First-principles data

monoclinic CoCrGe2 in P21, -3% strain along [001], no Poisson relaxation
functional: DFT (PBE)
magnetization M: 0.22 Bohr magnetons per atom

orthorhombic CdZn2Te3 in C2221, +2.25% biaxial strain parallel to (100)
functional: DFT (PBE)
cell volume per atom: 32.2 Å³/atom